Within r2SCAN+rVV10, Ba3Pt (Cmcm) is found to have a number of 5p electrons per barium atom in filled states of 6.0, an occupied Ba 5p band center relative to the Fermi level of -14.36 eV, a number of 5d electrons per platinum atom in filled states of 9.5 and an occupied Pt 5d band center relative to the Fermi level of -2.91 eV.
Within r2SCAN+U, CrPuO3 (Pnma) is found to have a number of 2p electrons per oxygen atom in filled states of 4.9 and a DOS-weighted average of E − E_VBM over occupied O 2p states of -4.65 eV.
Si1 Te2 Ti6 (P-62m) was studied in r²SCAN, where its number of 3d electrons per titanium atom in filled states equals 3.1, its occupied Ti 3d band center relative to the Fermi level equals -1.62 eV, its number of 3p electrons per silicon atom in filled states equals 3.2, its occupied Si 3p band center relative to the Fermi level equals -3.28 eV, its number of 5s electrons per tellurium atom in filled states equals 1.6 and its occupied Te 5s band center relative to the Fermi level equals -13.35 eV.
Within r2SCAN+rVV10, Pd1 Se3 Te4 Y8 (R-3m) is found to have a number of 5p electrons per tellurium atom in filled states of 4.6, an occupied Te 5p band center relative to the Fermi level of -4.24 eV, a number of 4p electrons per selenium atom in filled states of 4.6 and an occupied Se 4p band center relative to the Fermi level of -5.11 eV.
H2 Mn1 O8 S2 (P21/c) was studied in r2SCAN+U, where its number of 2p electrons per oxygen atom in filled states equals 4.9 and its DOS-weighted average of E − E_VBM over occupied O 2p states equals -4.13 eV.
Within r²SCAN, Ag2 Ir1 La5 (Pbam) is found to have a number of 4d electrons per silver atom in filled states of 9.7 and an occupied Ag 4d band center relative to the Fermi level of -5.16 eV.
Within r2SCAN+rVV10, Ba2 Br1 F1 O1 (P3m1) is found to have a number of 2p electrons per fluorine atom in filled states of 5.8 and a DOS-weighted average of E − E_VBM over occupied F 2p states of -4.37 eV.
Within r²SCAN, ordered LiZrPtGa0.5Al0.5 (P-4m2) is found to have a number of 4p electrons per gallium atom in filled states of 2.8, a DOS-weighted average of E − E_VBM over occupied Ga 4p states of -2.19 eV, a number of 3p electrons per aluminum atom in filled states of 2.7 and a DOS-weighted average of E − E_VBM over occupied Al 3p states of -2.17 eV.
I4 K2 O20 U3 (P-1) was studied in r²SCAN, where its number of 5p electrons per iodine atom in filled states equals 2.2, its DOS-weighted average of E − E_VBM over occupied I 5p states equals -5.31 eV, its number of 2p electrons per oxygen atom in filled states equals 4.7 and its DOS-weighted average of E − E_VBM over occupied O 2p states equals -2.43 eV.
Ba1 Ca1 Cu1 O3 (C2/m) was studied in r2SCAN+U, where its number of 5p electrons per barium atom in filled states equals 5.8, its DOS-weighted average of E − E_VBM over occupied Ba 5p states equals -11.41 eV, its number of 3d electrons per copper atom in filled states equals 9.3, its DOS-weighted average of E − E_VBM over occupied Cu 3d states equals -4.00 eV, its number of 2p electrons per oxygen atom in filled states equals 5.3 and its DOS-weighted average of E − E_VBM over occupied O 2p states equals -2.17 eV.
Ca1 Cu9 Sr2 (R-3m) was studied in r²SCAN, where its number of 3d electrons per copper atom in filled states equals 9.8 and its occupied Cu 3d band center relative to the Fermi level equals -3.03 eV.
Li2 Mn1 S4 Sn1 (Pc) was studied in r²SCAN, where its number of 3d electrons per manganese atom in filled states equals 5.3, its DOS-weighted average of E − E_VBM over occupied Mn 3d states equals -2.11 eV, its number of 5s electrons per tin atom in filled states equals 1.2, its DOS-weighted average of E − E_VBM over occupied Sn 5s states equals -8.24 eV, its number of 5p electrons per tin atom in filled states equals 2.0 and its number of 3p electrons per sulfur atom in filled states equals 5.0.
Within r²SCAN, Ir1 La1 O6 Pd1 (P-31c) is found to have a number of 5d electrons per lanthanum atom in filled states of 1.0, a DOS-weighted average of E − E_VBM over occupied La 5d states of -4.16 eV, a number of 4f electrons per lanthanum atom in filled states of 0.2, a DOS-weighted average of E − E_VBM over occupied La 4f states of -2.93 eV, a number of 4d electrons per palladium atom in filled states of 7.9 and a DOS-weighted average of E − E_VBM over occupied Pd 4d states of -4.42 eV.
Within r²SCAN, TaO(AsO4) (Pnma) is found to have a number of 5d electrons per tantalum atom in filled states of 2.3, a DOS-weighted average of E − E_VBM over occupied Ta 5d states of -3.92 eV, a number of 4s electrons per arsenic atom in filled states of 0.5, a DOS-weighted average of E − E_VBM over occupied As 4s states of -9.12 eV, a number of 4p electrons per arsenic atom in filled states of 1.1 and a DOS-weighted average of E − E_VBM over occupied As 4p states of -5.14 eV.
Within r²SCAN, melilite-type Sr2ZnGe2OS6 is found to have a number of 3d electrons per zinc atom in filled states of 10, a DOS-weighted average of E − E_VBM over occupied Zn 3d states of -5.64 eV, a number of 4s electrons per germanium atom in filled states of 1.0, a DOS-weighted average of E − E_VBM over occupied Ge 4s states of -9.39 eV, a number of 4p electrons per germanium atom in filled states of 1.8 and a DOS-weighted average of E − E_VBM over occupied Ge 4p states of -5.52 eV.
Within r²SCAN, LaCoCuAl5 (Imm2) is found to have a number of 5d electrons per lanthanum atom in filled states of 2.2, an occupied La 5d band center relative to the Fermi level of -2.40 eV, a number of 4f electrons per lanthanum atom in filled states of 0.2, an occupied La 4f band center relative to the Fermi level of -1.48 eV, a number of 3d electrons per cobalt atom in filled states of 8.1 and an occupied Co 3d band center relative to the Fermi level of -1.66 eV.
Within r²SCAN, Ca2 Cu1 Zn1 (P4/mmm) is found to have a number of 3d electrons per copper atom in filled states of 9.9, an occupied Cu 3d band center relative to the Fermi level of -2.75 eV, a number of 3d electrons per zinc atom in filled states of 10 and an occupied Zn 3d band center relative to the Fermi level of -7.22 eV.
Within r2SCAN+U, Cu3 Ni2 O6 Rh1 (C2/m) is found to have a number of 3d electrons per copper atom in filled states of 9.6, an occupied Cu 3d band center relative to the Fermi level of -2.89 eV, a number of 3d electrons per nickel atom in filled states of 8.2, an occupied Ni 3d band center relative to the Fermi level of -3.19 eV, a number of 4d electrons per rhodium atom in filled states of 7.0 and an occupied Rh 4d band center relative to the Fermi level of -3.15 eV.
Within r²SCAN, Au1 Sc1 Zr1 (Pnma) is found to have a number of 3d electrons per scandium atom in filled states of 1.8, an occupied Sc 3d band center relative to the Fermi level of -1.83 eV, a number of 4d electrons per zirconium atom in filled states of 3.2, an occupied Zr 4d band center relative to the Fermi level of -2.32 eV, a number of 5d electrons per gold atom in filled states of 9.4 and an occupied Au 5d band center relative to the Fermi level of -5.83 eV.
Na6 O5 Pb1 (I4mm) was studied in r²SCAN, where its number of 6s electrons per lead atom in filled states equals 1.1, its DOS-weighted average of E − E_VBM over occupied Pb 6s states equals -6.47 eV, its number of 6p electrons per lead atom in filled states equals 1.0, its DOS-weighted average of E − E_VBM over occupied Pb 6p states equals -2.46 eV, its number of 2p electrons per oxygen atom in filled states equals 5.2 and its DOS-weighted average of E − E_VBM over occupied O 2p states equals -1.07 eV.
Cu2 Sb1 Sc2 (P4/mbm) was studied in r²SCAN, where its number of 3d electrons per scandium atom in filled states equals 1.9, its occupied Sc 3d band center relative to the Fermi level equals -1.90 eV, its number of 3d electrons per copper atom in filled states equals 9.7, its occupied Cu 3d band center relative to the Fermi level equals -3.51 eV, its number of 5s electrons per antimony atom in filled states equals 1.6 and its occupied Sb 5s band center relative to the Fermi level equals -10.14 eV.
Within r2SCAN+rVV10, Cl8 Nb3 (P-3m1) is found to have a number of 4d electrons per niobium atom in filled states of 3.7, a DOS-weighted average of E − E_VBM over occupied Nb 4d states of -3.38 eV, a number of 3p electrons per chlorine atom in filled states of 5.3 and a DOS-weighted average of E − E_VBM over occupied Cl 3p states of -5.01 eV.
AgSn (P21/m) was studied in r²SCAN, where its number of 4d electrons per silver atom in filled states equals 9.8, its occupied Ag 4d band center relative to the Fermi level equals -5.15 eV, its number of 5s electrons per tin atom in filled states equals 1.7, its occupied Sn 5s band center relative to the Fermi level equals -6.95 eV, its number of 5p electrons per tin atom in filled states equals 2.7 and its occupied Sn 5p band center relative to the Fermi level equals -3.17 eV.
Within r²SCAN, RbGeSbO5 (Pna21) is found to have a number of 5s electrons per antimony atom in filled states of 0.7, a DOS-weighted average of E − E_VBM over occupied Sb 5s states of -8.02 eV, a number of 5p electrons per antimony atom in filled states of 1.1, a DOS-weighted average of E − E_VBM over occupied Sb 5p states of -4.50 eV, a number of 2p electrons per oxygen atom in filled states of 5.1 and a DOS-weighted average of E − E_VBM over occupied O 2p states of -1.96 eV.
Sr2ZnAsP (Cmc21) was studied in r2SCAN+rVV10, where its number of 3p electrons per phosphorus atom in filled states equals 4.8 and its DOS-weighted average of E − E_VBM over occupied P 3p states equals -1.66 eV.
Within r2SCAN+rVV10, Cr3 Pd1 Te8 (R-3m) is found to have a number of 4d electrons per palladium atom in filled states of 9.1, an occupied Pd 4d band center relative to the Fermi level of -3.76 eV, a number of 3d electrons per chromium atom in filled states of 4.9, an occupied Cr 3d band center relative to the Fermi level of -1.86 eV, a number of 5s electrons per tellurium atom in filled states of 1.8 and an occupied Te 5s band center relative to the Fermi level of -10.99 eV.
Within r²SCAN, Al2 Pd1 Zr1 (P4/mmm) is found to have a number of 4d electrons per zirconium atom in filled states of 3.2, an occupied Zr 4d band center relative to the Fermi level of -1.70 eV, a number of 4d electrons per palladium atom in filled states of 9.4, an occupied Pd 4d band center relative to the Fermi level of -4.09 eV, a number of 3p electrons per aluminum atom in filled states of 2.2 and an occupied Al 3p band center relative to the Fermi level of -3.37 eV.
Er2 O1 S2 (P21/c) was studied in r²SCAN, where its number of 5d electrons per erbium atom in filled states equals 1.6, its DOS-weighted average of E − E_VBM over occupied Er 5d states equals -3.37 eV, its number of 2p electrons per oxygen atom in filled states equals 4.9, its DOS-weighted average of E − E_VBM over occupied O 2p states equals -3.28 eV, its number of 3p electrons per sulfur atom in filled states equals 4.8 and its DOS-weighted average of E − E_VBM over occupied S 3p states equals -1.83 eV.
In6 La5 Sr1 (Immm) was studied in r²SCAN, where its number of 5p electrons per indium atom in filled states equals 2.1 and its occupied In 5p band center relative to the Fermi level equals -1.42 eV.
Na6 O1 Se2 (P-3m1) was studied in r²SCAN, where its number of 2p electrons per oxygen atom in filled states equals 5.4, its DOS-weighted average of E − E_VBM over occupied O 2p states equals -0.58 eV, its number of 4p electrons per selenium atom in filled states equals 5.3 and its DOS-weighted average of E − E_VBM over occupied Se 4p states equals -1.13 eV.
Within r²SCAN, C1 Hf4 In2 N1 (P-3m1) is found to have a number of 5d electrons per hafnium atom in filled states of 2.8, an occupied Hf 5d band center relative to the Fermi level of -2.93 eV, a number of 5s electrons per indium atom in filled states of 1.1, an occupied In 5s band center relative to the Fermi level of -5.76 eV, a number of 5p electrons per indium atom in filled states of 2.2 and an occupied In 5p band center relative to the Fermi level of -2.92 eV.
O8 Sc1 Te2 V1 (P21/c) was studied in r2SCAN+rVV10, where its number of 3d electrons per scandium atom in filled states equals 1.1, its DOS-weighted average of E − E_VBM over occupied Sc 3d states equals -2.91 eV, its number of 3d electrons per vanadium atom in filled states equals 2.9, its DOS-weighted average of E − E_VBM over occupied V 3d states equals -3.21 eV, its number of 5s electrons per tellurium atom in filled states equals 1.4 and its DOS-weighted average of E − E_VBM over occupied Te 5s states equals -7.83 eV.